DFT results

At the HSE06 on r²SCAN geometries level, an O atom (neighbours Zn at 1.93 Å (which has 4 O), In at 2.08 Å (5 O), In at 2.17 Å (6 O); 3.85 Å from the defect) at an O vacancy holding two H (charge 0; as two H on metals; the missing O was bonded to 3 In and 1 Zn; nearest metals In at 2.1 Å, Zn at 2.3 Å, In at 2.5 Å, In at 2.6 Å and Zn at 3.4 Å) in In-Ga-Zn oxide (amorphous, 1:1:2 metal atomic ratio) (remark: such values missed their lab check; a learned potential made the glass; includes a lasting rearrangement of the glass) shows an electric quadrupole coupling constant C_Q of the O-17 nucleus of 4.48 MHz and a quadrupolar asymmetry of 0.47.
According to CCSD(T)//ωB97X-D3(BJ), the gas-phase dissociation SiH2(NEtMe) → SiH(NEtMe) + H (remark: not checked against measurements) has a ΔE$_{diss}$(0 K) of 2.10 eV.
At the r²SCAN on HSE06 geometries level, lithium incorporated on the zinc sublattice adjacent to nitrogen incorporated on the oxygen sublattice in InGaZnO$_4$ in P2/m, No. 10 (Ga and Zn ordered in rows, charge +1, spin 1/2, on the O site with 2 Ga and 2 Zn at a mean 2.03 Å, about C1 symmetry, nucleus: O with 2 Ga at 1.89 to 1.90 Å, 1 Li at 2.00 Å and 1 Zn at 2.21 Å, 3.35 Å from the atom with the most spin) (remark: this charge is never the stable one) shows an eQV_zz/h at the ¹⁷O nucleus of 4.42 MHz and a ∫(ρ↑ − ρ↓) dV over the atom's Voronoi cell of 0.021 electrons.
According to r²SCAN+rVV10, a perovskite SrHfO$_3$ supercell of 8 formula units with 2 Sr replaced by La and another 1 Sr removed (Pm-symmetry configuration, lowest in energy of those found, stress σ = 0, pseudocubic directions with c ≥ b ≥ a) (remark: not checked against measurements; includes local shifts around the defects) has an average a-axis polar displacement of hafnium atoms of 0.000 Å, a b component of the average Hf polar displacement of 0.007 Å, a site-averaged Hf polar displacement δ$_c$ of 0.010 Å and a polarization estimated from nominal ionic charges of 2.9 μC/cm2.
According to ωB97M-V/SMD//B3LYP-D4 with no outer waters, aqueous [WO2(HPO4)(H2PO4)(OH)(H2O)]²⁻ (distorted octahedral, singlet, ligand bound by 2 phosphoryl O, protonated at phosphoryl O ×3; ligand, in any protonation state: phosphate) has a HOMO level of -10.003 eV, an ε$_{LUMO}$ (orbital may be diffuse) of 0.773 eV, a continuum-model energy of solvation of -781.2 kJ/mol and an electric dipole moment with respect to the center of mass of 16.33 D.
According to DD-RSH-CAM, palladium incorporated on the titanium sublattice in rutile (TiO$_2$) (remark: a further charge may be stable; a lower state may be missing) has a lowest thermodynamically stable charge state of -4 e.
At the r²SCAN with HSE06 band edges + a polaron self-interaction correction level, beryllium incorporated on the indium sublattice in ordered In$_{0.125}$Al$_{0.875}$N in Cm, No. 8 (alloy with ordered site occupancies) (remark: the host's gap may be too narrow; this method missed its lab check) shows an acceptor ionization energy (0/-) of 1.32 eV and an acceptor level (0/-) below E$_c$ of 3.21 eV.
At the rev-vdW-DF2 level, CH$_2$F$_2$ adsorbed on the clean Ir(111) surface (intact molecule, surface coverage 0.98 nm^-2) (remark: the same calculation in r2SCAN+rVV10 missed its lab check) shows an adsorption energy (negative if bound) of -0.21 eV.
At the ωB97M-V//ωB97X-D3(BJ) level, the gas-phase dissociative electron attachment e⁻ + SiCpH3 → SiH3 + Cp⁻ (remark: not checked against measurements) shows a thermodynamic threshold (T = 0 K) of 1.22 eV.
At the B2GP-PLYP-D3(BJ)//ωB97X-D3(BJ) level, the gas-phase electron-impact dissociative ionization HfCl$_2$(OH) + e⁻ → Cl⁺ + HfCl(OH) + 2e⁻ (remark: not checked against measurements; the spin-orbit correction may lower a closed shell slightly too much) shows a thermodynamic threshold (T = 0 K) of 18.02 eV.
At the optB88-vdW//rev-vdW-DF2 level, C$_2$H$_4$(ads) → CH$_2$CH(ads) + H(ads) on TiN(100) with mixed N/Ti termination (remark: the same calculation in rev-vdW-DF2 missed its lab check) shows an activation barrier relative to the adsorbed reactant of 1.46 eV and a saddle-point energy with respect to the gaseous reactant of 0.96 eV.
According to PBE0-D3(BJ), the gas-phase reaction Mg(OiPr)2 → Mg(OH)(OiPr) + propene has an absolute value of the TS imaginary frequency of 1220 1/cm, a C-H distance of the breaking bond at the TS of 1.636 Å, an O-C distance of the breaking bond at the TS of 1.576 Å and a forming O-H bond length in the transition state of 1.101 Å.
According to detailed balance with unit sticking on r²SCAN+rVV10//rev-vdW-DF2, surface-bound Al(CH$_3$CH(CH$_2$)CH$_3$)2Br on Al$_3$Ti(110) with aluminum termination (remark: the same calculation in rev-vdW-DF2 missed its lab check on binding energies; some starts fell apart, so it may be short-lived) has a log10 of the desorption rate constant in s⁻¹ at 200 °C of 3.3, a log10 of the desorption rate constant in s⁻¹ at 300 °C of 6.0 and a log10 of the desorption rate constant in s⁻¹ at 400 °C of 7.9.
According to r2SCAN, Ca$_2$MgPd$_2$ in Immm, No. 71 (remark: not checked against measurements) has a specific Sharvin conductance, (001) plane of 0.425 ×10¹⁵ S/m², a specific Sharvin conductance, (100) plane of 0.533 ×10¹⁵ S/m², a specific Sharvin conductance, (010) plane of 0.526 ×10¹⁵ S/m², a specific Sharvin conductance, (110) plane of 0.551 ×10¹⁵ S/m², a specific Sharvin conductance, (101) plane of 0.547 ×10¹⁵ S/m² and a specific Sharvin conductance, (011) plane of 0.517 ×10¹⁵ S/m².
According to a collision-limit estimate on CCSD(T)//PBE0-D3(BJ), the gas-phase reaction SnMe3(CH2tBu) → SnMe3 + CH2tBu (remark: not checked against measurements) has a log10(k∞,max/s⁻¹) at 200 °C of -11.7, a log10(k∞,max/s⁻¹) at 300 °C of -6.2 and a log10(k∞,max/s⁻¹) at 400 °C of -2.3.
At the LDA level, Pca21-phase ZrO$_2$ with silicon on 3.12% of its cation sites and charge-uncompensated vacancies on 1.56% of its O sites (σ = 0, Zr$_{31}$SiO$_{63}$ SQS (one configuration), monodomain, direction 1 = longest axis, direction 3 = +P defined from the fluorite structure) (remark: not checked against measurements) shows a second-order elastic constant C44 of 84 GPa, a second-order elastic constant C55 of 85 GPa and a second-order elastic constant C66 of 121 GPa.
At the PW6B95-D3(BJ)//ωB97X-D3(BJ) level, the gas-phase ligand-exchange reaction NbI$_5$ + SiH$_3$N(CH$_3$)$_2$ → Nb(N(CH$_3$)$_2$)I4 + SiH$_3$I (remark: not checked against measurements) shows a Δ$_r$H(298 K) of -34.5 kJ/mol.
At the rev-vdW-DF2 level, the surface reaction CH$_3$NH$_2$_ads → CH$_2$NH$_2$_ads + H_ads on single-crystal Cu(111) (remark: not checked against measurements) shows a reaction energy with each species adsorbed separately of 0.93 eV.
According to HSE06, carbon incorporated on the oxygen sublattice adjacent to interstitial hydrogen in bixbyite In$_2$O$_3$ in Ia-3, No. 206 (lowest-energy configuration for each charge state) (remark: a charge isn't stable at this strain; not checked against measurements) has a defect level (+1/-1) above E$_v$ with +2% biaxial strain in the (001) plane, in the energetically preferred orientation of 2.521 eV.
At the DD-r²SCAN level, gold at a substitutional site adjacent to antimony at a substitutional site in diamond cubic Si (total magnetic moment 1 μB for q = +1 and 2 μB for q = 0) (remark: the spin is unsure; such barriers missed their lab check, and real ones can be far lower) shows a non-radiative electron-capture barrier by Marcus theory, starting from charge state +1 of 1.45 eV and a ΔE$_b$ for h⁺ capture (Marcus), initial charge state 0 of 0.06 eV.
According to HSE06, a stack of amorphous HfO2 between TiN(001) electrodes with 5.2 more O per nm² (interface 1) (remark: one small model of the interface; this method failed its lab check on electron barriers) has a hole barrier height from the Fermi level to the oxide VBM of 2.78 eV.
According to ωB97M-V/SMD//B3LYP-D4 with no outer waters, [Zn(OH)$_2$(H$_2$O)$_3$]⁰(aq) (distorted trigonal bipyramidal, singlet) has a Wiberg index for the zinc–hydroxide bond of 0.24, a smallest WBI between Zn and a coordinated water molecule of 0.07 and a largest Zn–O(water) Wiberg bond index of 0.09.
According to LDA, wurtzite GaN with Sc on 16.7% of the cation sites, with the dopants filling whole columns along c (stress-free, Ga40Sc8N48 cell, uniform polarization reversal through the layered hexagonal structure) has a P$_{sp}$ (half the switching charge along c) of 127.8 μC/cm2.
At the r2SCAN level, IrAl (CsCl prototype), Σ3 (111)[1-10] symmetric tilt GB, O interstitial (one solute per 0.62 nm² of boundary area) (remark: not checked against measurements) shows an E$_{seg}$ at the most stable site, relative to a bulk IrAl interstitial site (negative = bound) of -2.54 eV.
According to rev-vdW-DF2//r²SCAN+rVV10, the reaction NH2* + BuSH → SBu* + NH3 (BuSH = butanethiol) on amorphous Si$_2$N$_2$O slab bearing NH$_2$ (1.7 nm⁻²), OH (3.4 nm⁻²) and NH (3.4 nm⁻²) (lateral cell area: 1.18 nm²) (remark: r2SCAN+rVV10 missed its lab check on barriers; its edge-sharing tetrahedra may be unusually reactive; one patch of a glass that a learned potential made; the slab has a lower form) has an activation barrier from the adsorbed state of 1.09 eV and a transition-state energy relative to the separated reactants of 0.42 eV.
At the harmonic transition-state theory on optB88-vdW//rev-vdW-DF2 level, the reaction chain-C6* → CCCC* + C2* on Si-terminated PtSi(011) (axes b < a < c) (chain-C6: a chain of bare carbon atoms) (remark: the same calculation in rev-vdW-DF2 missed its lab check on barriers) shows a 200 °C forward rate constant, log10(k/s⁻¹) of -8.6, a 300 °C forward rate constant, log10(k/s⁻¹) of -4.9, a 400 °C forward rate constant, log10(k/s⁻¹) of -2.3 and a lg(k$_{rev}$/s⁻¹) at 300 °C, site-normalised, unit coverages of 3.2.
At the r2SCAN level, Al in Fm-3m, No. 225 ((001)[100] shear loading, all other σ$_{ij}$ = 0) (remark: past the first instability in r2SCAN) shows a strain energy at 17.5% shear strain of 61.3 meV/atom, a strain energy at 19.2% shear strain of 70.5 meV/atom and a strain energy at 21% shear strain of 79.3 meV/atom.
According to r²SCAN+rVV10, polar orthorhombic ZrO$_2$ (space group Pca2_1) with 6.25% of the cations replaced by La and 3.12% of the anions replaced by F (σ = 0, Zr$_{30}$La$_2$O$_{62}$F$_2$ SQS (one configuration), monodomain, direction 1 = longest axis, direction 3 = +P defined from the fluorite structure) (remark: not checked against measurements) has a piezoelectric stress coefficient e$_{33}$ of -1.69 C/m², a piezoelectric stress coefficient e$_{31}$ of -1.73 C/m², a piezoelectric stress coefficient e$_{32}$ of -1.67 C/m², a piezoelectric stress coefficient e$_{15}$ of -0.26 C/m² and a piezoelectric stress coefficient e$_{24}$ of 0.79 C/m².
According to rev-vdW-DF2, the surface reaction BHCl_ads → BCl_ads + H_ads on single-crystal Ru(0001) (remark: not checked against measurements) has a reaction energy with each species adsorbed separately of -0.24 eV.
According to B2GP-PLYP-D3(BJ)//ωB97X-D3(BJ), the gas-phase dissociation BH2(NHtBu) → BH(NHtBu) + H (remark: not checked against measurements) has a ΔE$_{diss}$(0 K) of 4.41 eV.
According to ωB97M-V//r²SCAN+rVV10, the reaction BCl3(g) + H* → BCl2* + HCl(g) (exchange with a surface group; the two bonds swap partners) at a surface Ge atom on H-covered Ge(110) (1.36 nm² slab cell) (remark: not checked against measurements) has an energy of adsorption before reaction, with negative values for bound states of -0.33 eV, a reaction energy ΔE, separated reactants → separated products of 0.69 eV, a reaction energy to the adsorbed product state, referenced to the separated reactants, before desorption of 0.54 eV and a desorption energy E$_{des}$ (gaseous product) of 0.14 eV.
According to HSE06 on r²SCAN geometries, a Ga atom (bonded to 4 O; 3.74 Å from the defect) at an O vacancy holding one H (charge +1; as H on metal; the missing O was bonded to 2 Ga and 1 Zn; nearest metals Ga at 2.0 Å, Ga at 2.0 Å, Zn at 2.9 Å, Ga at 3.2 Å and Ga at 3.3 Å) in In-Ga-Zn oxide (amorphous, 1:3:2 metal atomic ratio) (remark: such values missed their lab check; a learned potential made the glass) has a ⁷¹Ga C_Q of -8.4 MHz.